DFT results

Task: estimate the r2SCAN+rVV10 result for cubic ScAuSn(110) with a monoclinic HfS3(001) overlayer.
Answer: work of separation W_sep 1.16 J m-2, minimum atom–atom distance between film and substrate 2.38 angstrom and interface dipole Δ 0.600 eV

Q: What does r2SCAN+rVV10 give for orthorhombic Ca2Si(100) with a tetragonal AgYTe2(100) overlayer?
A: The work of separation W_sep is 0.696 J m-2, the minimum atom–atom distance between film and substrate is 2.46 angstrom and the interface dipole Δ is 2.15 eV.

Task: estimate the r2SCAN+rVV10 result for hexagonal MoSe2(0001) with an orthorhombic SrCO3(001) overlayer.
Answer: work of separation W_sep 0.314 J m-2, minimum atom–atom distance between film and substrate 3.20 angstrom and interface dipole Δ -0.347 eV

Q: What does r2SCAN+rVV10 give for TiO2(100) (P4_2/mnm) with a cubic Cu(100) overlayer, coincidence cell 3 (remark: this method failed a lab check: work of separation)?
A: The work of separation W_sep is 0.972 J m-2.

Q: What does r2SCAN+rVV10 give for cubic HoS(100) with a tetragonal TaRu(111) overlayer?
A: The work of separation W_sep is 2.72 J m-2, the minimum atom–atom distance between film and substrate is 2.37 angstrom and the junction contact potential is 2.09 eV.

Q: What does r2SCAN+rVV10 give for orthorhombic BaTiO3(100) with a tetragonal Sr2TiO4(001) overlayer?
A: The work of separation W_sep is 3.09 J m-2, the minimum atom–atom distance between film and substrate is 1.91 angstrom and the interface dipole Δ is -2.80 eV.

Q: What does r2SCAN+rVV10 give for Fd-3m Si(100) on Pnma Sb2S3(100)?
A: The work of separation W_sep is 1.82 J m-2, the minimum atom–atom distance between film and substrate is 2.23 angstrom and the interface dipole Δ is 0.535 eV.

Task: estimate the r2SCAN+rVV10 result for cubic MgO(100) with a tetragonal FeF2(110) overlayer.
Answer: work of separation W_sep 1.13 J m-2, minimum atom–atom distance between film and substrate 1.95 angstrom and interface dipole Δ 2.02 eV

Q: What does r2SCAN+rVV10 give for cubic TmTl(110) with a cubic Al(111) overlayer?
A: The work of separation W_sep is 1.79 J m-2, the minimum atom–atom distance between film and substrate is 2.82 angstrom and the junction contact potential is 0.239 eV.

Task: estimate the r2SCAN+rVV10 result for Cmcm TaB(111) on R3m Sb2TeSe2(0001) (remark: this method failed a lab check: work of separation).
Answer: work of separation W_sep 1.53 J m-2

Task: estimate the r2SCAN+rVV10 result for cubic TiC(100) with a hexagonal ThNi2(10-10) overlayer.
Answer: work of separation W_sep 3.41 J m-2, minimum atom–atom distance between film and substrate 1.84 angstrom and junction contact potential 0.117 eV

Task: estimate the r2SCAN+rVV10 result for tetragonal BaTiO3(100) with a rhombohedral CaGa2As2(10-14) overlayer.
Answer: work of separation W_sep 1.24 J m-2, minimum atom–atom distance between film and substrate 2.14 angstrom and interface dipole Δ -0.170 eV

Q: What does r2SCAN+rVV10 give for rhombohedral Tl2O(0001) with a hexagonal Ti(0001) overlayer (remark: this method failed a lab check: work of separation)?
A: The work of separation W_sep is 1.54 J m-2.

Q: What does r2SCAN+rVV10 give for cubic BAs(110) with a hexagonal Ti2GaC(0001) overlayer (remark: this method failed a lab check: work of separation)?
A: The work of separation W_sep is 3.71 J m-2.

Task: estimate the r2SCAN+rVV10 result for cubic BaNbO3(100) with a cubic YZn(100) overlayer, coincidence cell 3.
Answer: work of separation W_sep 2.26 J m-2, minimum atom–atom distance between film and substrate 2.30 angstrom and junction contact potential 0.603 eV

Q: What does r2SCAN+rVV10 give for cubic SnTe(110) with a trigonal BaSb2O6(10-11) overlayer?
A: The work of separation W_sep is 0.479 J m-2, the minimum atom–atom distance between film and substrate is 2.11 angstrom and the interface dipole Δ is 0.126 eV.